Pt2SeS in #69, -2.25% uniaxial strain along [100], other dimensions held
functional: HSE06 hybrid DFT
mean distance to the nearest neighbour: 2.347 Å
shortest distance from S to its first shell of neighbours: 2.326 Å
longest distance from S to its first shell of neighbours: 2.348 Å

yttrium scandium vanadium oxide (YScV2O8) in #82, +1.5% biaxial strain in the (001) plane, other dimensions held
functional: r2SCAN meta-GGA
mean distance to the nearest neighbour: 1.829 Å
shortest distance from Sc to its first shell of neighbours: 2.276 Å
longest distance from Sc to its first shell of neighbours: 2.300 Å

tin indium telluride (SnIn4Te7) in #164, on the lattice of SnSb4Te7
functional: r²SCAN+rVV10
mean distance to the nearest neighbour: 2.967 Å
mean distance from the In site to its 6 nearest neighbours: 3.042 Å

Ti2N in R-3m, on the lattice of Hf2N
functional: GGA-PBEsol
mean distance to the nearest neighbour: 2.133 Å
mean distance from the Ti site to its 3 nearest neighbours: 2.133 Å

molybdenum nickel silicide (MoNiSi) in #74, on the lattice of MoNiGa
functional: r2SCAN meta-GGA
mean distance to the nearest neighbour: 2.509 Å
mean distance from the Si site to its 6 nearest neighbours: 2.406 Å

Rb2SnTeO6 in #146, on the lattice of K2SnTeO6
functional: r2SCAN meta-GGA
mean distance to the nearest neighbour: 2.086 Å
mean distance from the Rb site to its 6 nearest neighbours: 2.747 Å

beta-Al2TiO5 in Cmcm, +2.4% uniaxial strain along [010], other dimensions held
functional: r2SCAN meta-GGA
mean distance to the nearest neighbour: 1.865 Å
shortest distance from O to its first shell of neighbours: 1.845 Å
longest distance from O to its first shell of neighbours: 2.150 Å

ScHf4Ti intermetallic in #38, +2.4% biaxial strain in the (100) plane, other dimensions held
functional: r2SCAN meta-GGA
mean distance to the nearest neighbour: 3.092 Å
shortest distance from Hf to its first shell of neighbours: 3.068 Å
longest distance from Hf to its first shell of neighbours: 3.330 Å

zirconium platinum antimonide (Zr6PtSb2) in #189, +3.6% biaxial strain in the (11-20) plane, other dimensions held
functional: r2SCAN meta-GGA
mean distance to the nearest neighbour: 2.927 Å
shortest distance from Sb to its first shell of neighbours: 3.040 Å
longest distance from Sb to its first shell of neighbours: 3.128 Å

MgCN2 in P63/mmc, +1.5% shear strain between [1-100] and [11-20]
functional: r2SCAN meta-GGA
mean distance to the nearest neighbour: 1.465 Å
shortest distance from C to its first shell of neighbours: 1.226 Å
longest distance from C to its first shell of neighbours: 1.226 Å

double perovskite Ba2ZnWO6, +3.6% biaxial strain in the (110) plane, other dimensions held
functional: HSE06 hybrid DFT
mean distance to the nearest neighbour: 2.150 Å
shortest distance from O to its first shell of neighbours: 1.935 Å
longest distance from O to its first shell of neighbours: 2.271 Å

GaAl2N2Sb in #4, on the lattice of GaAl2N2As
functional: r2SCAN meta-GGA
mean distance to the nearest neighbour: 1.999 Å
mean distance from the Sb site to its 4 nearest neighbours: 2.594 Å

YGaCO in #166, on the lattice of YAlCO
functional: HSE06 hybrid DFT
mean distance to the nearest neighbour: 2.072 Å
mean distance from the Ga site to its first shell of neighbours: 1.902 Å

TiMo2Ru3 intermetallic in #123, on the lattice of TiTa2Ru3
functional: r2SCAN meta-GGA
mean distance to the nearest neighbour: 2.690 Å
mean distance from the Mo site to its 14 nearest neighbours: 2.914 Å

Ta2SiC in #166, on the lattice of Ta2GaC
functional: r2SCAN meta-GGA
mean distance to the nearest neighbour: 2.341 Å
mean distance from the Si site to its 12 nearest neighbours: 2.976 Å

B2PSb in #115, +2.25% shear strain between [110] and [001]
functional: GGA-PBEsol
mean distance to the nearest neighbour: 2.054 Å
shortest distance from Sb to its first shell of neighbours: 2.200 Å
longest distance from Sb to its first shell of neighbours: 2.217 Å